Simulation summary

B3LYP-D4/C-PCM gives the second transition state in the aqueous cleavage of the Sb-O bond of Sb(OH)2-OSb(OH)2 (a cluster model of the native oxide of a III-V compound of Sb) by acid hydrolysis with H3O⁺ (3 further explicit waters, etchant at 1 mol/L, associative path; at this point: H transfer) a Sb-O distance (bond to the leaving group) of 2.052 Å and a magnitude of the imaginary frequency of 521 cm-1.
B3LYP-D4/C-PCM gives the third transition state in the aqueous cleavage of the Sb-O bond of Sb(OH)2-OSb(OH)2 (a cluster model of the native oxide of a III-V compound of Sb) by F⁻ (3 further explicit waters, etchant at 1 mol/L, associative path; at this point: H transfer) a Sb-O distance (bond to the leaving group) of 2.546 Å and a magnitude of the imaginary frequency of 779 cm-1.